formula; space group; system; theory; remark; result
amorphous In-Ga-Zn oxide (In:Ga:Zn = 1:4:1); -; "Ga atom (neighbours O at 1.78, 1.93 and 2.11 Å; nearest metal Ga at 2.99 Å; 2.85 Å from the defect) with the most spin in its sphere at an O vacancy holding one H (charge 0; as H on metal; the missing O was bonded to 1 In and 2 Ga; nearest metals Ga at 1.7 Å, In at 2.2 Å, Ga at 2.9 Å, Ga at 3.2 Å and Ga at 3.6 Å)"; r2SCAN; "a learned potential made the glass; it may ionize in a larger cell; this form is never the stable one in HSE06"; "s-like net spin within the atom's PAW radius 0.155 electrons; p-projected spin density integrated over the atomic PAW sphere 0.081 electrons; d-orbital spin population in the atom's PAW sphere 0.011 electrons"
zinc-blende ZnS; F-43m; point defect Ir(Zn); r2SCAN; this charge state isn't settled; "Ir–S nearest-neighbour bond length for charge +1 2.30 Å; off-center displacement of Ir (charge state +1) 0.03 Å"
rhombohedral LAO; -; (Mg(Al)–V(O)) defect complex, charge +1, atom: Al with 5 O at 1.77 to 1.87 Å, 2.1 Å from the defect; HSE06 ΔSCF on r2SCAN geometries; such values missed their lab check, which had only other elements; Al 2p XPS chemical shift relative to the defect-free host 0.28 eV
zinc-blende gallium(III) arsenide; -; (Te(As)–V(Ga)) defect complex, energetically preferred configuration in each charge state; DD-r2SCAN; the spin is unsure; "trap level E_t − E_v (0/-) 0.29 eV; pressure dependence of the (0/-1) level above E_V, d(E_T − E_V)/dP -7 meV/GPa; ∂(E_CBM − ε(0/-1))/∂P 121 meV/GPa"
alpha-quartz SiO2; P3221; As on Si's site next to Ga on Si's site, charge +1, spin 1/2, about C1 symmetry, nucleus: Si with 4 O at 1.60 to 1.63 Å, 3.85 Å from the atom with the most spin; HSE06; HSE06, which gave the structure, may spread the hole too far; "Voronoi spin population of the atom 0.000 electrons; d-orbital spin population in the atom's PAW sphere 0.001 electrons"
SiO2 on the polar faces of GaN; -; "O vacancy (charge +2; 4.1 Å into the amorphous SiO2 from the interface at the N face (000-1) of GaN; nearest its centre are Si at 2.0 Å, Si at 2.1 Å and O at 2.3 Å) in a stack"; PBEsol on HSE06 geometries; "atoms' shifts narrowly missed their lab check; one small model of the interface"; "initial-state Si 2p BE with the defect minus that without it, for one atom 2.0 Å from the defect center 2.86 eV; initial-state Si 2p BE with the defect minus that without it, for one atom 2.1 Å from the defect center 3.21 eV; initial-state O 1s BE with the defect minus that without it, for one atom 2.3 Å from the defect center 3.06 eV; initial-state contribution to the defect-induced O 1s binding-energy shift ΔE_B, averaged over 2 atoms at a distance of 2.4 Å from the defect center 2.79 eV; initial-state O 1s BE with the defect minus that without it, for one atom 2.6 Å from the defect center 2.81 eV; initial-state O 1s BE shift due to the defect for the atom with the lower of 2 distinct values 2.7 Å from its center 1.05 eV"
Co substituting for W at the coincidence interface of tetragonal WSi2(110) with Ti-terminated TiN(111); -; most stable site, solute coverage 1 atom per 0.71 nm², 4:9 coincidence cell, 0.2° rotation, TiN strained 1.2% and 0.4%; r2SCAN; an idealized interface, with no sites tried inside the TiN; "nearest Si neighbour distance from the Co solute 2.26 Å; nearest Ti neighbour distance from the Co solute 2.59 Å; nearest W neighbour distance from the Co solute 2.95 Å; Co solute charge from Bader analysis -0.68 e; Hirshfeld magnetic moment of the Co solute 0.00 Bohr magnetons; cobalt solute atomic volume from Voronoi analysis 12.3 Å^3"
single Ar atom on free-standing 1H-MoSe2 (monolayer), O_Se substitutional defect on the upper face; -; at the equilibrium physisorption site on the top side; HSE06-D3(BJ) on r2SCAN+rVV10 geometries; -; calculated band gap at Γ for a periodic sheet of 81 atoms 1.89 eV
the aqueous cleavage of the Si-O bond of Si(OSiH3)F2-OSiH3 (a cluster model of SiO2) by water (helped by H3PO4); -; 3 further explicit waters, etchant at 1 mol/L, associative path; ωB97M-V/SMD//B3LYP-D4; this method missed its lab check; "gas-phase electronic component of the free-energy barrier at 25 °C -63.1 kJ mol⁻¹; continuum solvation contribution to the Gibbs energy of activation at 25 °C 44.8 kJ mol⁻¹; zero-point energy contribution to the Gibbs free energy of activation at 25 °C 8.7 kJ mol⁻¹; finite-temperature enthalpy correction to the Gibbs free energy barrier (without ZPVE) at 25 °C -4.8 kJ mol⁻¹"
the reaction HCOOH* → COOH* + H* on Mo(321) precovered with 2.4 (Cp) per nm²; -; 1.67 nm² cell; optB88-vdW//rev-vdW-DF2; "not checked against measurements; the layer has a lower arrangement that the search missed"; ΔE_r (each adsorbed species calculated separately) -0.21 eV
monoclinic zirconium dioxide; -; (La(Zr)–H(i)) defect complex, charge 0, atom: O with 1 H at 0.98 Å, 2 Zr at 2.20 Å, 1 La at 2.46 Å and 1 O at 2.55 Å, 1.0 Å from the defect; HSE06 ΔSCF on r2SCAN geometries; such values missed their lab check; "O 1s BE shift referenced to the same crystallographic site in the pristine host 1.84 eV; O 1s core-level shift with respect to the site-averaged pristine bulk value 1.59 eV"
Ga3AlP4; P-43m; Ta on Ga's site, an ordered alloy; HSE06; -; "zero-phonon line energy E_ZPL for capture of an electron by the defect with charge +1 1.28 eV; Franck–Condon shift for electron capture at charge +1 0.13 eV; ⟨ħω⟩ (e⁻ capture, initial q = +1) 40 meV; Huang–Rhys factor S (lower bound, electron capture, q = +1) 3.1; classical CC-diagram barrier to nonradiative electron trapping by a defect of charge +1 2.65 eV; peak emission energy E_em for electron capture at charge +1 (if radiative) 1.15 eV"